monoclinic Ba₄Sr₂La₂Co₄O₁₅ (space group Cc) was studied in r²SCAN+U shifted to the HSE06 gap, where its direct absorption onset at α = 1 μm⁻¹ equals 3.15 eV, its calculated onset energy in excess of the band gap E_g equals 0.06 eV, its direct absorption onset at α = 10 μm⁻¹ equals 3.88 eV, its α at 589 nm (direct transitions only) equals 0.00 per μm and its ideal solar cell efficiency for a 0.5 μm thick absorber with direct absorption only equals 2.9 %.
monoclinic Ca₂FeVO₆ (space group P2₁/c) was studied in r²SCAN+U, where its CBM effective mass equals 2.40 mₑ.
The 121Sb Mössbauer spectrum of Ca2Rh2Sb (space group C2/c) was studied in r2SCAN, where its δ_IS (Sb, rel. to InSb) equals 1.72 mm/s, its quadrupolar coupling constant at the Sb nucleus equals 2.95 mm/s, its electric field gradient V_zz at Sb equals -6.72 ×10²¹ V/m² and its asymmetry parameter η of the Sb EFG tensor equals 0.55.
Within r²SCAN+rVV10, orthorhombic Pb₃TcO₆ (space group Cmc2₁) is found to have a formation energy per atom of -1.4 eV atom⁻¹.
Within r2SCAN, rhombohedral La₂CSe (space group R3̄m) is found to have a real part ε_1 of the complex permittivity for 633 nm light of 6.3 and a dielectric loss factor ε″ at 633 nm wavelength of 6.2.
monoclinic HgNiPuO₆ (space group C2/c) was studied in r²SCAN+U shifted to the HSE06 gap, where its real part of the refractive index at 589 nm with the electric field 44° off the a axis equals 2.40, its n(589 nm) at 43° from c equals 2.61 and its b-axis refractive index at 589 nm equals 2.90.
monoclinic TlBS₃ (space group Cc) was studied in r2SCAN, where its m*_DOS (electrons) equals 0.85 mₑ, its effective density of states in the conduction band at 300 K equals 2e+19 cm^-3, its energy distance from the lowest conduction band to the next equals 0.72 eV, its hole effective mass m_p* equals 1.6 mₑ, its hole density-of-states effective mass equals 2.0 mₑ and its effective DOS N_v (T = 300 K) equals 7.1e+19 cm^-3.
Zn2Ga9Al (space group P4/mmm) was studied in r2SCAN, where its width of the hyperbolic frequency range equals 0.00 eV and its average interband ε₂ between 800 and 2500 nm equals 48.
orthorhombic Sc₃Ag₄Ge₄ (space group Immm) was studied in r2SCAN, where its volume per atom equals 19 Å^3/atom.
orthorhombic Al₃Te₃I (space group Pnma) was studied in HSE06, where its calculated E_g equals 2.5 eV.
tetragonal Ni₄(PO₄)₃ (space group I4̄2d) was studied in r²SCAN+U, where its magnetization equals 0.42 T and its spin polarization of the density of states at the Fermi level equals 100 %.
Within r2SCAN, orthorhombic W₃Al (space group Cmcm) is found to have an electron occupation of the 5d subshell per tungsten atom of 5.0, an occupied W 5d band center relative to the Fermi level of -3.01 eV, an electron occupation of the 3p subshell per aluminum atom of 2.4 and an occupied Al 3p band center relative to the Fermi level of -4.14 eV.
Mg5Ga5Al2 (space group C2/m) was studied in r2SCAN, where its CIELAB lightness equals 91, its a* (CIELAB colour) equals 0.00, its CIE 1976 b* coordinate equals 0.00 and its metric chroma C*_ab equals 0.00.
cubic CsRuBr₆ (space group F4̄3m) was studied in HSE06, where its calculated E_g equals 0.9 eV.
LaYMn2Si2C (space group Cm) was studied in r2SCAN, where its G equals 65.8 GPa, its Young's modulus of elasticity equals 159 GPa, its Poisson ratio equals 0.21, its calculated density equals 5.44 g/cm3, its bulk modulus (K) equals 89.9 GPa and its universal anisotropy index A^U equals 0.45.
PHF4 (space group P21/c) was studied in r²SCAN+rVV10, where its effective mass m_n* for electrons 2° away from the c axis equals 1.3 mₑ, its effective mass of electrons along the crystallographic b axis equals 5.0 mₑ and its CB effective mass m_e* at 2° from the a* direction equals 24 mₑ.
Within r2SCAN, MgBe2F6 (space group C2/c) is found to have an average Mg Bader charge of 1.80 e, an average Be Bader charge of 1.79 e and an average F Bader charge of -0.90 e.
Within r2SCAN, tetragonal RhIr₂Cu (space group P4mm) is found to have a formation energy per atom of 0.0 eV atom⁻¹.
Within r²SCAN+rVV10, monoclinic C₄H₁₆I₄N₂O₂Pb (space group P2₁/c) is found to have a pressure derivative of the band gap of -73.2 meV/GPa, a calculated ∂E_g/∂(ln V) of 1.28 eV, a calculated volume deformation potential of the minimum direct band gap of 1.28 eV and a bulk modulus (K) of 17.4 GPa.
Within r2SCAN, pyrochlore Lu₂Ru₂O₇ is found to have a CBM effective mass of 1.30 mₑ.
trigonal WMo₂Te₂Se₄ (space group P3m1) was studied in r²SCAN+rVV10, where its m*_DOS (electrons) equals 2.2 mₑ, its effective density of states in the conduction band at 300 K equals 8e+19 cm^-3, its energy distance from the lowest conduction band to the next equals 0.01 eV, its hole effective mass m_p* equals 0.87 mₑ, its hole density-of-states effective mass equals 1.7 mₑ and its effective DOS N_v (T = 300 K) equals 5.5e+19 cm^-3.
Pt2PdAl (space group P4/mbm) was studied in r2SCAN, where its electronic DOS at the Fermi energy equals 0.71 per eV per atom.
Within r2SCAN, orthorhombic Mg₅InGa₂ (space group Imm2) is found to have a R(450 nm) of 81 %, a R(550 nm) of 81 %, a R(633 nm) of 79 % and a R(650 nm) of 79 %.
Within r²SCAN+rVV10, monoclinic CuPtTe₄ (space group P2/m) is found to have an electric field gradient V_zz at Cu of 0.96 ×10²¹ V/m², an asymmetry parameter η of the Cu EFG tensor of 0.53, a magnitude of the Cu quadrupole coupling constant of 5.13 MHz and a highest Cu NQR frequency of 2.68 MHz.